Computed values

With transition-state theory on rev-vdW-DF2//r2SCAN+rVV10, we obtain for the reaction O-H* + SiCl4 → O-SiCl3* + HCl on amorphous SiO2 surface with an OH density of 4.1 nm⁻² (1.45 nm² cell, gas at 10 Pa) (remark: not checked against measurements; one patch of a glass that a learned potential made; the slab has a lower form) a Arrhenius activation energy of desorption of the gaseous product (250 °C) of 0.24 eV and a log10 of the rate constant of desorption of the gaseous product in s⁻¹ (250 °C) of 13.0.

Calculations on a Ga atom (bonded to 4 O; 3.07 Å from the defect) at an O vacancy holding two H (charge +2; as one H on metal and a hydroxyl; the missing O was bonded to 3 Ga; nearest metals Ga at 1.8 Å, Ga at 1.9 Å, Ga at 2.2 Å, Ga at 3.4 Å and Ga at 3.7 Å) in amorphous gallium zinc oxide with an atomic Ga:Zn ratio of 5:1 with LAK on r2SCAN geometries (remark: such values missed their lab check; a learned potential made the glass) yield a quadrupole coupling C_Q of ⁷¹Ga of -23.4 MHz.